At the WC level, the (0 1 0) Co5NiGa6 surface (Cmmm, no. 65) (film 12.0 angstroms in thickness) shows a work function Φ of 4.7 eV.
At the PBEsol level, the (0001) surface of Ir3Al4 (R-3m) (13.5 Å film) shows a work function Φ of 4.5 eV.
At the r²SCAN level, the (0 1 0) Ca2MnBiO6 surface (C2/m, no. 12) (film 8.3 angstroms in thickness) (remark: not the ground state) shows a work function Φ of 5.0 eV.
At the r²SCAN+rVV10 level, the (1 0 1) delta′-Ti2N surface (film 11.2 angstroms in thickness) shows a work function Φ of 2.9 eV.
According to HSE06, a (0001) film of Cr3N2 (about 7 Å thick, with C for the outermost N) has a work function Φ of 6.2 eV.
At the PBEsol level, the (100) surface of CaRh2GeP (I4mm) (6.0 Å film) shows a work function Φ of 4.0 eV.
According to r²SCAN+SOC, the (11-20) BaPdZnAl surface (R3m, no. 160) (film 4.4 angstroms in thickness) has a work function Φ of 3.1 eV.
At the optB86b-vdW+SOC level, a (111) film of Ti3Ga (about 9 Å thick) shows a work function Φ of 4.5 eV.
According to HSEsol, the (0 1 0) La2InGe surface (Amm2, no. 38) (film 6.9 angstroms in thickness) (remark: doubtful: the cell's symmetry or starting geometry may have kept it from a lower structure) has a work function Φ of 3.3 eV.
According to PBEsol, the (100) surface of Nb7Mo (I4/mmm) (9.2 Å film) has a work function Φ of 4.5 eV.
According to PBEsol, the (1 1 0) RhCu surface (I4_1/amd, no. 141) (film 11.7 angstroms in thickness) has a work function Φ of 4.7 eV.
According to PBEsol, a (100) slab of SrMnRhGe2 (thickness ~8 Å, Ti replacing the outermost Mn atoms) has a work function Φ of 3.8 eV.